First-principles data

DFT-r2SCAN predicts that IrPdSc2 (space group P4/mmm) has a states at the Fermi level per eV per atom of its element (Sc 3d) of 0.38, a states at the Fermi level per eV per atom of its element (Ir 5d) of 0.18 and a states at the Fermi level per eV per atom of its element (Pd 4d) of 0.19.

DFT-r2SCAN predicts that NaNp2PdSe4 (space group Cmcm) has a states at the Fermi level per eV per atom of its element (Pd 4d) of 0.70, a states at the Fermi level per eV per atom of its element (Np 6d) of 0.14, a states at the Fermi level per eV per atom of its element (Np 5f) of 0.65 and a states at the Fermi level per eV per atom of its element (Se 4p) of 0.26.

DFT-r2SCAN predicts that AuLa2Pd3Sn4 (space group P-4m2) has a states at the Fermi level per eV per atom of its element (La 5d) of 0.71, a states at the Fermi level per eV per atom of its element (La 4f) of 0.10, a states at the Fermi level per eV per atom of its element (Pd 4d) of 0.22, a states at the Fermi level per eV per atom of its element (Au 5d) of 0.10, a states at the Fermi level per eV per atom of its element (Sn 5s) of 0.057 and a states at the Fermi level per eV per atom of its element (Sn 5p) of 0.39.

DFT-r2SCAN gives ScRhAl2 (space group Cmcm) a states at the Fermi level per eV per atom of its element (Sc 3d) of 0.87, a states at the Fermi level per eV per atom of its element (Rh 4d) of 0.34 and a states at the Fermi level per eV per atom of its element (Al 3p) of 0.42.

DFT-r2SCAN predicts that Al2Mg3PtY3 (space group P-62m) has a states at the Fermi level per eV per atom of its element (Y 4d) of 1.00, a states at the Fermi level per eV per atom of its element (Pt 5d) of 0.15 and a states at the Fermi level per eV per atom of its element (Al 3p) of 0.62.

r2SCAN+rVV10 gives CoMnNiSe3 (space group P2_1/m) a states at the Fermi level per eV per atom of its element (Ni 3d) of 0.51, a states at the Fermi level per eV per atom of its element (Co 3d) of 0.68, a states at the Fermi level per eV per atom of its element (Mn 3d) of 0.14 and a states at the Fermi level per eV per atom of its element (Se 4p) of 0.26.

DFT-r2SCAN predicts that CSc3Si (space group P4/mbm) has a states at the Fermi level per eV per atom of its element (Sc 3d) of 0.76, a states at the Fermi level per eV per atom of its element (Si 3p) of 0.013 and a states at the Fermi level per eV per atom of its element (C 2p) of 0.028.

DFT-r2SCAN predicts that BaNiSi (space group Cmce) has a states at the Fermi level per eV per atom of its element (Ba 5d) of 0.74, a states at the Fermi level per eV per atom of its element (Ni 3d) of 0.71 and a states at the Fermi level per eV per atom of its element (Si 3p) of 0.68.

DFT-r2SCAN predicts that PdY2Zn16 (space group R3m) has a states at the Fermi level per eV per atom of its element (Y 4d) of 1.03, a states at the Fermi level per eV per atom of its element (Pd 4d) of 0.18 and a states at the Fermi level per eV per atom of its element (Zn 3d) of 0.008.

DFT-r2SCAN gives Ba2BiO5Zn (space group Cmc2_1) a states at the Fermi level per eV per atom of its element (Ba 5d) of 0.029, a states at the Fermi level per eV per atom of its element (Bi 6s) of 0.31, a states at the Fermi level per eV per atom of its element (Bi 6p) of 0.007, a states at the Fermi level per eV per atom of its element (Zn 3d) of 0.011 and a states at the Fermi level per eV per atom of its element (O 2p) of 0.20.

DFT-r2SCAN gives Ag2GdMg (space group Fm-3m) a states at the Fermi level per eV per atom of its element (Gd 5d) of 1.59, a states at the Fermi level per eV per atom of its element (Gd 4f) of 0.040 and a states at the Fermi level per eV per atom of its element (Ag 4d) of 0.061.

DFT-r2SCAN gives CaLaRu6B4 (space group Pmmm) a states at the Fermi level per eV per atom of its element (Ca 3d) of 0.16, a states at the Fermi level per eV per atom of its element (La 5d) of 0.14, a states at the Fermi level per eV per atom of its element (La 4f) of 0.068, a states at the Fermi level per eV per atom of its element (Ru 4d) of 1.09 and a states at the Fermi level per eV per atom of its element (B 2p) of 0.18.

DFT-r2SCAN predicts that B2FeV2 (space group P4/mbm) has a states at the Fermi level per eV per atom of its element (V 3d) of 0.67, a states at the Fermi level per eV per atom of its element (Fe 3d) of 0.41 and a states at the Fermi level per eV per atom of its element (B 2p) of 0.079.

DFT-r2SCAN gives Ta3MnGa2C2 (space group P3m1) a states at the Fermi level per eV per atom of its element (Ta 5d) of 0.54, a states at the Fermi level per eV per atom of its element (Mn 3d) of 0.60, a states at the Fermi level per eV per atom of its element (Ga 4s) of 0.009, a states at the Fermi level per eV per atom of its element (Ga 4p) of 0.14 and a states at the Fermi level per eV per atom of its element (C 2p) of 0.069.

r2SCAN+U+rVV10 predicts that Ag2Cl9K3Mn (space group P-3m1) has a states at the Fermi level per eV per atom of its element (Ag 4d) of 0.77, a states at the Fermi level per eV per atom of its element (Mn 3d) of 0.16 and a states at the Fermi level per eV per atom of its element (Cl 3p) of 0.29.

DFT-r2SCAN gives UPdSn (space group P63/mmc) a states at the Fermi level per eV per atom of its element (U 6d) of 0.20, a states at the Fermi level per eV per atom of its element (U 5f) of 0.78, a states at the Fermi level per eV per atom of its element (Pd 4d) of 0.15, a states at the Fermi level per eV per atom of its element (Sn 5s) of 0.017 and a states at the Fermi level per eV per atom of its element (Sn 5p) of 0.17.